Calculations on a Ga atom (bonded to 4 O; 3.98 Å from the defect) at an O vacancy holding one H (charge -1; as H on metal; the missing O was bonded to 1 In and 2 Ga; nearest metals Ga at 1.9 Å, In at 2.0 Å, Ga at 2.5 Å, Zn at 2.7 Å and In at 3.1 Å) in amorphous In-Ga-Zn-O (In:Ga:Zn = 1:2:1) with HSE06 on r2SCAN geometries (remark: such values missed their lab check; a learned potential made the glass; metals trap two of the electrons, and in HSE06 such forms are almost never as stable as charge +1; includes a lasting rearrangement of the glass) yield a NQCC C_Q for Ga-71 of -12.3 MHz.
Calculations on a Ga atom (with a share of the trapped electrons; neighbours O at 1.88, 1.99, 2.03 and 2.08 Å; nearest metal In at 2.74 Å; 1.72 Å from the defect) at an O vacancy (charge 0; the missing O was bonded to 1 In and 2 Ga; nearest metals In at 1.6 Å, Ga at 1.7 Å, Ga at 2.4 Å, Ga at 3.2 Å and Ga at 3.7 Å) in amorphous indium gallium oxide with an atomic In:Ga ratio of 1:2 with LAK on r2SCAN geometries (remark: such values missed their lab check; a learned potential made the glass) yield a NQCC C_Q for Ga-71 of -16.2 MHz and an EFG asymmetry parameter η of 0.60.
With r2SCAN, we obtain for a Ga atom (bonded to 5 O; to 4 O without the defect; 3.95 Å from the defect) at an O vacancy (charge +2; the missing O was bonded to 2 Ga and 2 Zn; nearest metals Ga at 2.1 Å, Ga at 2.3 Å, Zn at 2.4 Å, Zn at 2.7 Å and Ga at 3.6 Å) in amorphous gallium zinc oxide with an atomic Ga:Zn ratio of 2:1 (remark: such values missed their lab check; a learned potential made the glass; the sign means little, as η is near 1) a NQCC C_Q for Ga-71 of 13.8 MHz and an EFG asymmetry parameter η of 0.96.
Calculations on a Ga atom (bonded to 4 O; 3.29 Å from the defect) at an O vacancy (charge +2; the missing O was bonded to 2 In and 1 Ga; nearest metals Ga at 1.7 Å, In at 2.1 Å, In at 2.3 Å, In at 3.2 Å and Ga at 3.3 Å) in amorphous In-Ga-Zn oxide (In:Ga:Zn = 3:1:1) with HSE06 on r2SCAN geometries (remark: such values missed their lab check; a learned potential made the glass) yield a NQCC C_Q for Ga-71 of -26.0 MHz.
Calculations on a Ga atom (bonded to 4 O; 3.34 Å from the defect) at an O vacancy (charge +2; the missing O was bonded to 2 Ga and 1 Zn; nearest metals Ga at 2.7 Å, Ga at 3.2 Å, Ga at 3.3 Å, Zn at 3.4 Å and Ga at 3.5 Å) in amorphous gallium zinc oxide with an atomic Ga:Zn ratio of 1:1 with HSE06 on r2SCAN geometries (remark: such values missed their lab check; a learned potential made the glass; includes a lasting rearrangement of the glass) yield a NQCC C_Q for Ga-71 of 26.5 MHz.
Calculations on a Ga atom (bonded to 5 O at 1.89 to 2.16 Å) (the higher in coupling of 2 such) in amorphous Ga2O3 (defect-free, quenched sample 6) with HSE06 on r2SCAN geometries (remark: such values missed their lab check; a learned potential made the glass) yield a NQCC C_Q for Ga-71 of 20.4 MHz.
Calculations on a Ga atom (bonded to 5 O; 3.07 Å from the defect) at an O vacancy with one H 2.8 Å away (charge -1; as H on metal; the missing O was bonded to 2 In and 2 Ga; the metals nearest to the vacant site are In at 1.8 Å, Ga at 1.9 Å, In at 2.2 Å, Ga at 2.5 Å and Ga at 3.6 Å) in amorphous In-Ga oxide (In:Ga = 2:1) with LAK on r2SCAN geometries (remark: such values missed their lab check; a learned potential made the glass; metals trap two of the electrons, and in HSE06 such forms are almost never as stable as charge +1; includes a lasting rearrangement of the glass) yield a NQCC C_Q for Ga-71 of -12.4 MHz.
Calculations on a Ga atom (bonded to 4 O; 3.84 Å from the defect) at interstitial H (charge +1; as a hydroxyl; nearest metals Zn at 2.4 Å, In at 2.7 Å, In at 2.8 Å, Zn at 2.9 Å and Ga at 3.2 Å) in amorphous In-Ga-Zn-O (In:Ga:Zn = 1:4:1) with r2SCAN (remark: such values missed their lab check; a learned potential made the glass) yield a NQCC C_Q for Ga-71 of 13.0 MHz and an EFG asymmetry parameter η of 0.60.